We ran r2SCAN+rVV10//rev-vdW-DF2 on NH$_2$NH coadsorbed with acac on Ir(111) (acac preadsorbed at 3.1 nm⁻²) (1.61 nm² cell, acac: acetylacetonate) (remark: the same calculation in rev-vdW-DF2 missed its lab check on clean surfaces; the layer rearranges into a higher form than its reference, and a lower one may exist; the layer has a lower arrangement that the search missed; the search may have missed a lower arrangement of the layer) and found that its ΔE$_{form}$ (ref. NH$_3$(g) and H$_2$(g)) is 1.04 eV.

When Cl on O's site in amorphous In-Ga-Zn oxide (In:Ga:Zn = 3:2:1) (at an O site originally bonded to Ga at 1.88 Å, Ga at 1.89 Å, In at 2.25 Å, In at 2.29 Å, Fermi level at the conduction band minimum, against ½Cl2 and ½O2) is calculated with HSE06 (relaxed in HSE06) (remark: a learned potential made the glass; not checked against measurements; one site in one model; includes a lasting rearrangement of the glass), the formation energy in charge state +1 is 2.20 eV.

We ran optB88-vdW//rev-vdW-DF2 on HfH(cyclo[CCHCHCHCH]) adsorbed on Hf/N-terminated HfN(100) (remark: the same calculation in rev-vdW-DF2 missed its lab check) and found that its ΔE$_f$ (vs. Hf(s), CH$_4$(g), H$_2$(g)) is 3.96 eV.

When a neutral vacancy on the palladium sublattice ($\mathrm{V_{Pd}}$) in Pd$_2$Si [P-62m, No. 189] is calculated with optB86b-vdW on r2SCAN geometries (remark: not checked against measurements), the defect formation energy with the Pd chemical potential set to bulk Pd is 1.64 eV.

We ran HSE06 on an As vacancy in the interfacial region of pseudomorphic In$_{0.5}$Ga$_{0.5}$As on InP(001) (6.6 Å into the In0.5Ga0.5As from interface 1, at a site bonded to 2 Ga + 2 In, Fermi level at the VBM of In0.5Ga0.5As, against grey As) (remark: one site in one model; the defect moves or rebonds away from this site; not converged with the cell's size; not checked against measurements) and found that its defect formation energy in charge state -3 is 5.72 eV.

We ran HSE06 on interstitial F in non-crystalline In-Ga oxide of metal ratio In:Ga = 1:1 (site where it relaxes to a fluoride ion in the -1 charge state, F coordinated to two Ga (2.00, 2.13 Å) and one In (2.31 Å), Fermi level at the CBM, referenced to ½F$_2$) (remark: a learned potential made the glass; not checked against measurements; one site in one model; includes a lasting rearrangement of the glass) and found that its formation energy in charge state -1 is -3.08 eV.

We ran r2SCAN+rVV10//rev-vdW-DF2 on COOH on CH$_3$/Ru(0001) at a precoverage of 5.9 CH$_3$/nm² (slab area 1.02 × 10⁻¹⁴ cm² per cell) (remark: the same calculation in rev-vdW-DF2 missed its lab check on clean surfaces) and found that its E$_{form}$ (ref. H$_2$O(g), CH$_4$(g), H$_2$(g)) is 1.15 eV and its adsorption energy relative to that on the clean surface (positive = destabilized) is 0.05 eV.

When SiH3SiH2SiH2 adsorbed on Si-terminated MnP-type RhSi(011) (axes b < a < c) precovered with 4.4 CH2CHCH2 per nm² (slab area 1.58 × 10⁻¹⁴ cm² per cell) is calculated with r2SCAN+rVV10//rev-vdW-DF2 (remark: the same calculation in rev-vdW-DF2 missed its lab check on clean surfaces; a bond is so stretched that an adsorbate may be little more than its pieces; the layer rearranges into a higher form than its reference, and a lower one may exist), the ΔE$_{form}$ (ref. SiH$_4$(g) and H$_2$(g)) is -1.47 eV and the adsorption energy relative to that on the clean surface (positive = destabilized) is 0.56 eV.

We ran HISS on H_i near the m-ZrO$_2$(001)/a-SiO$_2$ interface (6.3 Å into a-SiO$_2$ from interface 1, 1 O neighbours at q = +1, 1 Si neighbours at q = -1, E$_F$ = E$_{VBM}$(m-ZrO$_2$), vs. H$_2$ molecules) (remark: one site in one model; its depth differs with its charge; not checked against measurements) and found that its defect formation energy in charge state +1 is -2.90 eV.

When CHOH coadsorbed with acac on Rh(211) (acac preadsorbed at 1.7 nm⁻²) (1.78 nm² cell, acac: acetylacetonate) is calculated with RPBE//rev-vdW-DF2 (remark: the same calculation in rev-vdW-DF2 missed its lab check on clean surfaces), the E$_{form}$ (ref. CH$_4$(g), H$_2$O(g), H$_2$(g)) is 1.44 eV.

When SiH3SiH2 adsorbed on Co/Si-terminated CoSi(100) precovered with 3.4 CO per nm² (1.17 nm² cell) is calculated with r2SCAN+rVV10//rev-vdW-DF2 (remark: the same calculation in rev-vdW-DF2 missed its lab check on clean surfaces; the slab's lower magnetic state isn't used), the ΔE$_{form}$ (ref. SiH$_4$(g) and H$_2$(g)) is -2.90 eV and the adsorption energy relative to that on the clean surface (positive = destabilized) is -0.10 eV.

When Cl at an interstitial site in amorphous In-Ga-Zn oxide (In:Ga:Zn = 5:1:3 at. ratio) (at a site where it rests at charge -1 as a chloride ion, with Cl bonded to Zn at 2.32 Å, In at 2.64 Å, Zn at 2.69 Å, Zn at 2.76 Å, Fermi level at the conduction band minimum, against ½Cl2) is calculated with HISS (remark: a learned potential made the glass; not checked against measurements; one site in one model; includes a lasting rearrangement of the glass), the formation energy in charge state -1 is -1.88 eV.

We ran HISS on an O vacancy holding one H in amorphous Al-Sn-Zn oxide (Al:Sn:Zn = 1:2:4) (mean over sites, Fermi level at the conduction band minimum, against ½O2 and ½H2) (remark: a learned potential made the glass; not checked against measurements; some of its traps are shallow in r2SCAN, and may ionise in a larger cell; at some sites another trap is over 1 eV lower) and found that its formation energy in charge state -1 is 3.80 eV.

When SiH$_3$SiH$_2$ coadsorbed with acac on Mo(110) (acac preadsorbed at 2.3 nm⁻²) (1.75 nm² cell, acac: acetylacetonate) is calculated with r2SCAN+rVV10//rev-vdW-DF2 (remark: the same calculation in rev-vdW-DF2 missed its lab check on clean surfaces; an adsorbed state may be short-lived; the layer has a lower arrangement that the search missed), the ΔE$_{form}$ (ref. SiH$_4$(g) and H$_2$(g)) is -2.47 eV.

We ran rev-vdW-DF2 on SiH3SiH2SiH2 adsorbed on Si-terminated Mo3Si(110) precovered with 8.9 Si per nm² (1.35 nm² cell) (remark: this method missed its lab check on clean surfaces) and found that its ΔE$_{form}$ (ref. SiH$_4$(g) and H$_2$(g)) is -0.95 eV.

When the molecular N$_2$ interstitial defect in amorphous InGaO (In/Ga = 2/1) (adjacent to a void, where the charge 0 state is an N$_2$ molecule with one N bound to In (2.45 Å) and one bound to no metal, Fermi energy at the conduction band edge, relative to gaseous N$_2$) is calculated with HSE06 (relaxed in HSE06) (remark: a learned potential made the glass; not checked against measurements; without dispersion; one site in one model), the formation energy in charge state 0 is 1.00 eV.

We ran r2SCAN on N on O's site near the interface of amorphous SiO2 on amorphous InGaZnO4 (3.0 Å into the amorphous InGaZnO4 from interface 1, at a site bonded to 1 Ga + 1 In + 2 Zn, Fermi level at the VBM of amorphous InGaZnO4, against N2 molecules and O2 molecules) (remark: one site in one model; includes a wider rearrangement of the stack; not converged with the cell's size; an unsure charge correction; not checked against measurements) and found that its defect formation energy in charge state +5 is -2.54 eV and its defect formation energy in charge state +4 is -0.22 eV.

When Me-amd adsorbed on Si-terminated NiSi2(111) precovered with 15.6 Si per nm² (1.15 nm² cell, Me-amd: N,N'-dimethylacetamidinate) is calculated with r2SCAN+rVV10//rev-vdW-DF2 (remark: the same calculation in rev-vdW-DF2 missed its lab check on clean surfaces; the surface itself rearranges; the layer rearranges into a lower form than its reference), the E$_{form}$ (ref. CH$_4$(g), NH$_3$(g), H$_2$(g)) is 3.17 eV.

When Ni(CH2CHCH2)Cp adsorbed on Ni/Si-terminated NiSi(111) precovered with 5.2 Cl per nm² (slab area 1.16 × 10⁻¹⁴ cm² per cell) is calculated with r2SCAN+rVV10//rev-vdW-DF2 (remark: the same calculation in rev-vdW-DF2 missed its lab check on clean surfaces; the search may have missed a lower arrangement of the layer), the formation energy with respect to gas-phase allyl(cyclopentadienyl)nickel is -0.73 eV.

When interstitial H near the interface of ZrO$_2$/SiO$_2$ on Si(001) (1.4 Å into the amorphous ZrO2 from interface 3, the second interface of SiO2 with ZrO2, bonded to 1 O at charge +1, bonded to 2 Zr at charge -1, Fermi level at the VBM of Si, against H2 molecules) is calculated with HISS (remark: one site in one model; not converged with the cell's size; not checked against measurements), the defect formation energy in charge state -1 is 0.74 eV.

We ran HISS on an Al vacancy near the interface of Si$_3$N$_4$ on the polar faces of Al$_{0.25}$Ga$_{0.75}$N (3.9 Å into the Al0.25Ga0.75N from interface 2, the N face, (000-1), of Al0.25Ga0.75N against Si3N4, at a site bonded to 4 N, Fermi level at the VBM of Al0.25Ga0.75N, against fcc Al) (remark: one site in one model; a nearby site is lower; a lower state of another sort isn't counted; a hybrid's energy for a metal is a doubtful reference; not checked against measurements) and found that its defect formation energy in charge state -2 is 14.23 eV.

We ran RPBE//rev-vdW-DF2 on Pt(PF$_3$) adsorbed on Si-terminated PtSi(011) (axes b < a < c) carrying 12.7 preadsorbed Pt per nm² (slab area 1.58 × 10⁻¹⁴ cm² per cell) (remark: the same calculation in rev-vdW-DF2 missed its lab check on clean surfaces; the surface itself rearranges; the layer rearranges into a lower form than its reference; an adsorbed state may be short-lived; the layer is metastable) and found that its ΔE$_f$ [Pt(s), HF(g), PH$_3$(g), H$_2$(g) reference] is -2.22 eV and its adsorption energy relative to that on the clean surface (positive = destabilized) is 0.17 eV.

When self-trapped holes (a peroxide at charge +2) in amorphous In-Ga-Zn oxide (In:Ga:Zn = 2:3:1) (localized within a few Å of a VBM O site, initially bonded to Ga (1.86 Å), Zn (1.88 Å) and In (2.06 Å), E$_F$ = E$_{CBM}$, vs. the perfect film) is calculated with HSE06 (relaxed in HSE06) (remark: a learned potential made the glass; not checked against measurements, and a related check on crystals missed; one site in one model), the formation energy in charge state +2 is 3.45 eV.

We ran optB88-vdW//rev-vdW-DF2 on atomic Si adsorbed on Si-terminated tetragonal WSi2(112) precovered with 14.5 Si per nm² (slab area 1.24 × 10⁻¹⁴ cm² per cell) (remark: the same calculation in rev-vdW-DF2 missed its lab check on clean surfaces; the search may have missed a lower arrangement of the layer) and found that its ΔE$_{form}$ (ref. SiH$_4$(g) and H$_2$(g)) is -0.09 eV and its adsorption energy relative to that on the clean surface (positive = destabilized) is -0.10 eV.